First-principles data

1. Pd in Fm-3m, #225, O–vacancy complex, oxygen with 3 Pd in its first coordination shell: RPBE on rescaled r2SCAN geometries (remark: not checked against measurements; run without spin, though r2SCAN would give the crystal moments) ZPE-uncorrected E_bind(O_i–vacancy) with attraction taken as positive 0.76 eV, trapping energy of interstitial oxygen at the vacancy (positive if trapping is favourable, including r2SCAN zero-point energy) 0.78 eV
2. ScAl in Pm-3m, #221, O bound to the Sc vacancy, O coordinated by 2 Al and 3 Sc: r²SCAN (remark: not checked against measurements; a site further from the vacancy may bind it more) ZPE-uncorrected E_bind(O_i–vacancy) with attraction taken as positive -0.02 eV, Eb of interstitial O to the vacancy (with ZPE, Eb > 0 for attraction) -0.02 eV
3. IrSi in Pnma, #62, O bound to the Si vacancy, O coordinated by 2 Si and 1 Ir: r²SCAN (remark: not checked against measurements) ZPE-uncorrected E_bind(O_i–vacancy) with attraction taken as positive 1.21 eV, Eb of interstitial O to the vacancy (with ZPE, Eb > 0 for attraction) 1.24 eV
4. Mo3Si in Pm-3n, #223, O bound to the Mo vacancy, O coordinated by 1 Si and 2 Mo: RPBE on rescaled r2SCAN geometries (remark: not checked against measurements) ZPE-uncorrected E_bind(O_i–vacancy) with attraction taken as positive 2.02 eV, trapping energy of interstitial oxygen at the vacancy (positive if trapping is favourable, including r2SCAN zero-point energy) 2.05 eV
5. TaN in P-62m, #189, O bound to the N vacancy, oxygen with 5 Ta in its first coordination shell: RPBE on rescaled r2SCAN geometries (remark: not checked against measurements) ZPE-uncorrected E_bind(O_i–vacancy) with attraction taken as positive 1.77 eV, trapping energy of interstitial oxygen at the vacancy (positive if trapping is favourable, including r2SCAN zero-point energy) 1.80 eV
6. WC in P-6m2, #187, O bound to the C vacancy, O coordinated by 6 W and 8 C: r2SCAN+rVV10 on rescaled r2SCAN geometries (remark: not checked against measurements) ZPE-uncorrected E_bind(O_i–vacancy) with attraction taken as positive 6.78 eV, trapping energy of interstitial oxygen at the vacancy (positive if trapping is favourable, including r2SCAN zero-point energy) 6.83 eV
7. Pt in Fm-3m, #225, O–vacancy complex, oxygen with 3 Pt in its first coordination shell: RPBE on rescaled r2SCAN geometries (remark: not checked against measurements; run without spin, though r2SCAN would give the crystal moments) ZPE-uncorrected E_bind(O_i–vacancy) with attraction taken as positive 0.97 eV, trapping energy of interstitial oxygen at the vacancy (positive if trapping is favourable, including r2SCAN zero-point energy) 0.98 eV
8. PtAl2 in Fm-3m, #225, O bound to the Al vacancy, O coordinated by 3 Al, one Pt displaced from its lattice site onto the Al sublattice: r²SCAN (remark: not checked against measurements; a lower, broken-up form of the interstitial isn't counted) ZPE-uncorrected E_bind(O_i–vacancy) with attraction taken as positive 0.92 eV, Eb of interstitial O to the vacancy (with ZPE, Eb > 0 for attraction) 0.92 eV
9. RhAl in Pm-3m, #221, O bound to the Al vacancy, O coordination: 4 Al + 1 Rh, one Rh atom shifted from Rh site to Al site: r2SCAN+rVV10 on rescaled r2SCAN geometries (remark: not checked against measurements) ZPE-uncorrected E_bind(O_i–vacancy) with attraction taken as positive 0.28 eV, trapping energy of interstitial oxygen at the vacancy (positive if trapping is favourable, including r2SCAN zero-point energy) 0.29 eV
10. TiSi2 in Fddd, #70, O bound to the Si vacancy, O coordinated by 1 Si and 2 Ti: r²SCAN (remark: not checked against measurements) ZPE-uncorrected E_bind(O_i–vacancy) with attraction taken as positive 2.00 eV, Eb of interstitial O to the vacancy (with ZPE, Eb > 0 for attraction) 2.00 eV
11. Al3Sc in Pm-3m, #221, O bound to the Sc vacancy, oxygen with 3 Al in its first coordination shell: r2SCAN+rVV10 on rescaled r2SCAN geometries (remark: not checked against measurements) ZPE-uncorrected E_bind(O_i–vacancy) with attraction taken as positive 0.24 eV, trapping energy of interstitial oxygen at the vacancy (positive if trapping is favourable, including r2SCAN zero-point energy) 0.24 eV
12. Au in Fm-3m, O trapped at a vacancy, O next to 3 Au: r2SCAN+rVV10 on rescaled r2SCAN geometries (remark: not checked against measurements) ZPE-uncorrected E_bind(O_i–vacancy) with attraction taken as positive 0.49 eV, trapping energy of interstitial oxygen at the vacancy (positive if trapping is favourable, including r2SCAN zero-point energy) 0.50 eV
13. Ru2Al3 in I4/mmm, #139, O bound to the Al vacancy, the lowest of the inequivalent Al sites, O next to 4 Al and 1 Ru, one Ru atom moved from its own site to a site of Al: r2SCAN+rVV10 on rescaled r2SCAN geometries (remark: not checked against measurements) ZPE-uncorrected E_bind(O_i–vacancy) with attraction taken as positive 1.23 eV, trapping energy of interstitial oxygen at the vacancy (positive if trapping is favourable, including r2SCAN zero-point energy) 1.25 eV
14. Ti2N in P42/mnm, #136, O bound to the Ti vacancy, O coordinated by 5 Ti and 2 N: r2SCAN+rVV10 on rescaled r2SCAN geometries (remark: not checked against measurements) ZPE-uncorrected E_bind(O_i–vacancy) with attraction taken as positive 0.42 eV, trapping energy of interstitial oxygen at the vacancy (positive if trapping is favourable, including r2SCAN zero-point energy) 0.42 eV
15. Ni3Si in Pm-3m, O trapped at a vacancy of Si, O next to 4 Ni: PBEsol on rescaled r2SCAN geometries (remark: not checked against measurements) ZPE-uncorrected E_bind(O_i–vacancy) with attraction taken as positive 1.58 eV, trapping energy of interstitial oxygen at the vacancy (positive if trapping is favourable, including r2SCAN zero-point energy) 1.62 eV
16. CoSi in P213, #198, O bound to the Si vacancy, O coordinated by 1 Si and 3 Co: r2SCAN+rVV10 on rescaled r2SCAN geometries (remark: not checked against measurements) ZPE-uncorrected E_bind(O_i–vacancy) with attraction taken as positive 2.16 eV, trapping energy of interstitial oxygen at the vacancy (positive if trapping is favourable, including r2SCAN zero-point energy) 2.18 eV